{"formula": "LiBePO4", "sg": "I-4", "xc": "the Bethe-Salpeter equation (on r²SCAN's bands)", "lowest singlet exciton binding energy from the Bethe–Salpeter equation [eV]": 1.537, "energy of the first bright exciton relative to the lowest singlet exciton [meV]": 0.000, "energy of the first non-dark singlet exciton relative to the lowest singlet [meV]": 0.000, "total oscillator strength f_tot of the first bright exciton [per nm³]": 0.66, "oscillator strength of the first bright exciton along its strongest polarization direction [per nm³]": 1.0, "singlet–triplet exchange splitting of the lowest exciton [meV]": 354.0}
{"formula": "Mn4O3F4", "sg": "Fdd2", "xc": "r²SCAN+U", "formation enthalpy [eV atom⁻¹]": -2.40}
{"formula": "SmPd2In", "sg": "Fm-3m", "xc": "DFT-PBE", "calculated density [g cm⁻³]": 9.72, "decomposition energy ΔE_d (compound minus competing phases) [meV atom⁻¹]": 36, "density of states at the Fermi energy [per eV per atom]": 0.61}
{"formula": "MnFe2P", "sg": "I-4", "xc": "DFT (r2SCAN)", "maximum local magnetic moment [Bohr magnetons]": 2.83, "saturation magnetisation μ_0M_s [T]": 1.93, "absolute value of the spin polarization at E_F [%]": 40, "energy by which FM order is favored over the best competing order [meV per magnetic atom]": 37}
{"formula": "MgTi2H6", "sg": "Immm", "xc": "DFT (r2SCAN)", "maximum local magnetic moment [Bohr magnetons]": 0.45, "saturation magnetisation μ_0M_s [T]": 0.00, "absolute value of the spin polarization at E_F [%]": 0.0, "energy by which FM order is favored over the best competing order [meV per magnetic atom]": -14}
{"formula": "CoZnGe", "sg": "P4/nmm", "xc": "DFT (r2SCAN)", "bulk modulus [GPa]": 133}
{"formula": "RbSnBr3", "sg": "Cmcm", "xc": "r²SCAN+rVV10", "formation enthalpy [eV atom⁻¹]": -1.31}
{"formula": "ThVGe", "sg": "P4/nmm", "xc": "DFT (r2SCAN)", "formation enthalpy [eV atom⁻¹]": -0.51}
{"formula": "Pd6SnSb", "sg": "Fm-3m", "xc": "DFT (r2SCAN)", "magnetization M [μB/atom]": 0.00}
{"formula": "CsCuTe4", "sg": "P2_1/c", "xc": "r²SCAN+rVV10", "energy release (−ΔE) on reactive uptake of O2 [eV per molecule]": 3.61, "relative mass taken up as O2 in the first step [%]": 10.2}
{"formula": "MnSb2Te4", "sg": "R-3m", "xc": "r²SCAN+rVV10", "magnetization M [μB/atom]": 0.00}
{"formula": "cesium thiocyanate (CsSCN)", "sg": "Pnma", "xc": "r²SCAN+rVV10", "G-modulus [GPa]": 6, "modulus of elasticity [GPa]": 16}
{"formula": "BaCuNiO3", "sg": "P-1", "xc": "DFT (r2SCAN)", "average volume per atom [Å³/atom]": 14.7}
{"formula": "Ba3CrS5", "sg": "P63/mcm", "xc": "DFT-PBE", "formation enthalpy [eV atom⁻¹]": -1.56}
{"formula": "LiNi2O4", "sg": "Fd-3m", "case": "bands: r2scan, kelvin: 600", "xc": "r²SCAN+DMFT on the frontier bands at 600 K, paramagnetic", "paramagnetic DMFT energy gap in a low-energy model of the frontier bands [eV]": 0.0, "long-lived local moment along one axis from paramagnetic DMFT on the frontier bands [Bohr magnetons]": 0.4, "single-axis instantaneous local moment (frontier-band DMFT) [Bohr magnetons]": 0.71}
{"formula": "K4Li2Y3H11", "sg": "I4mm", "xc": "DFT-PBE", "magnetization M [μB/atom]": 0.00}
{"formula": "CuNi3O4", "sg": "I4/mmm", "xc": "hybrid DFT (HSE06)", "E_g (HSE06) [eV]": 2.24}
{"formula": "Fe4Ni4C", "sg": "I4/mmm", "xc": "DFT (r2SCAN)", "magnetization M [μB/atom]": 1.49}
{"formula": "Co2IO6", "sg": "P-31c", "xc": "DFT (r2SCAN)", "maximum local magnetic moment [Bohr magnetons]": 2.59, "saturation magnetisation μ_0M_s [T]": 0.00, "energy by which FM order is favored over the best competing order [meV per magnetic atom]": -9}
{"formula": "Ca2MnPCl3", "sg": "P3m1", "xc": "r²SCAN+rVV10", "formation enthalpy [eV atom⁻¹]": -2.13}
{"formula": "ThMnAsN", "sg": "P4/nmm", "case": "transition: Néel", "xc": "PBE linear response", "Weiss temperature from linear-response exchange parameters [K]": -3181}
{"formula": "Na2NiVF7", "sg": "Imma", "xc": "DFT (r2SCAN)", "calculated direct band gap [eV]": 1.04}
{"formula": "Ba4B2ON4", "sg": "C2/m", "xc": "DFT (r2SCAN)", "magnetization M [μB/atom]": 0.00}
{"formula": "CeNiCl6", "sg": "R-3", "xc": "r²SCAN+U", "remark": "the magnetic order is undecided", "magnetization M [μB/atom]": 0.25}
{"formula": "NaBr·H2O", "sg": "Pmma", "xc": "r²SCAN+rVV10", "formation enthalpy [eV atom⁻¹]": -1.35}
{"formula": "MnCr2WO8", "sg": "Immm", "xc": "r²SCAN+U", "magnetization M [μB/atom]": 0.00}
{"formula": "cadmium silicon phosphide (CdSiP2)", "sg": "I-42d", "xc": "DD-RSH-CAM with spin-orbit coupling", "calculated band gap [eV]": 2.04, "experimental value": "band gap = 2.2 eV (chalcopyrite, 298 K)"}
{"formula": "Bi2Ge2Te5", "sg": "P3m1", "xc": "hybrid DFT (HSE06)", "calculated band gap [eV]": 0.54}
{"formula": "ScInTe3", "sg": "Fddd", "xc": "r²SCAN+rVV10", "calculated density [g cm⁻³]": 5.74, "decomposition energy ΔE_d (compound minus competing phases) [meV atom⁻¹]": 74, "atomization energy per atom [eV atom⁻¹]": 3.73}
{"formula": "B14Se5", "sg": "P1", "xc": "r²SCAN+rVV10", "formation enthalpy [eV atom⁻¹]": -0.08}
{"formula": "Zr2Be4H3", "sg": "P-6m2", "xc": "DFT-PBE", "magnetization M [μB/atom]": 0.00}
{"formula": "Ba2LaInSe3S2", "sg": "Cmc2_1", "xc": "DFT-PBE", "magnetization M [μB/atom]": 0.00}